DFT results

r2SCAN+U run on KBe3VF9 (P-6c2) finished: average Bader volume of K = 20.7 Å³, average Bader volume of Be = 1.3 Å³, average Bader volume of V = 10.5 Å³, average Bader volume of F = 15.6 Å³
r2SCAN+U run on PdCrF6 (R-3) finished: average Bader volume of Pd = 12.2 Å³, average Bader volume of Cr = 7.3 Å³, average Bader volume of F = 12.7 Å³
r²SCAN run on TlNiMnSe3 (P21/m) finished: average Bader volume of Tl = 30.4 Å³, average Bader volume of Ni = 12.4 Å³, average Bader volume of Mn = 11.0 Å³, average Bader volume of Se = 28.7 Å³
r²SCAN run on ZnAuF5 (P-1) finished: average Bader volume of Zn = 8.5 Å³, average Bader volume of Au = 18.6 Å³, average Bader volume of F = 14.0 Å³
r2SCAN+rVV10 run on Rb2Mg3GeP4 (C222) finished: average Bader volume of Rb = 29.0 Å³, average Bader volume of Mg = 6.4 Å³, average Bader volume of Ge = 17.2 Å³, average Bader volume of P = 39.3 Å³
r²SCAN run on Nb4Cr5MnFe2 (Amm2) finished: average Bader volume of Nb = 15.3 Å³, average Bader volume of Cr = 13.0 Å³, average Bader volume of Mn = 13.8 Å³, average Bader volume of Fe = 13.7 Å³
r2SCAN+rVV10 run on C18H36N8O8S2 (P-1) finished: average Bader volume of C = 6.9 Å³, average Bader volume of H = 4.6 Å³, average Bader volume of O = 16.7 Å³, average Bader volume of N = 15.3 Å³, average Bader volume of S = 28.4 Å³
r²SCAN run on Sr2CaTi3O9 (Pm) finished: average Bader volume of Sr = 15.2 Å³, average Bader volume of Ca = 11.8 Å³, average Bader volume of Ti = 6.7 Å³, average Bader volume of O = 12.6 Å³
r²SCAN run on ScNbGe (P4/nmm) finished: average Bader volume of Sc = 12.3 Å³, average Bader volume of Nb = 17.4 Å³, average Bader volume of Ge = 27.4 Å³
r2SCAN+rVV10 run on BaBiSe3 (C2/m) finished: average Bader volume of Ba = 30.1 Å³, average Bader volume of Bi = 25.8 Å³, average Bader volume of Se = 37.0 Å³
r2SCAN+rVV10 run on C6H8GdNO9S (P-1) finished: average Bader volume of N = 14.1 Å³, average Bader volume of H = 3.3 Å³, average Bader volume of Gd = 13.7 Å³, average Bader volume of C = 9.2 Å³, average Bader volume of O = 15.6 Å³, average Bader volume of S = 3.5 Å³
r²SCAN run on CoB (I41/amd) finished: average Bader volume of Co = 8.7 Å³, average Bader volume of B = 6.6 Å³
r2SCAN+rVV10 run on C10H12N2O8S2 (P-1) finished: average Bader volume of C = 10.6 Å³, average Bader volume of H = 5.3 Å³, average Bader volume of O = 16.7 Å³, average Bader volume of N = 12.7 Å³, average Bader volume of S = 3.9 Å³
r²SCAN run on NH4Zn4(NH3)(PO4)3 (P-1) finished: average Bader volume of Zn = 10.8 Å³, average Bader volume of P = 2.8 Å³, average Bader volume of O = 16.4 Å³, average Bader volume of N = 15.5 Å³, average Bader volume of H = 3.1 Å³
r2SCAN+U run on YMnGeO5 (P-1) finished: average Bader volume of Y = 12.4 Å³, average Bader volume of Mn = 8.0 Å³, average Bader volume of Ge = 7.7 Å³, average Bader volume of O = 13.3 Å³
r2SCAN+U+rVV10 run on TlSrTiBr6 (Cc) finished: average Bader volume of Tl = 30.7 Å³, average Bader volume of Sr = 21.1 Å³, average Bader volume of Ti = 10.4 Å³, average Bader volume of Br = 35.3 Å³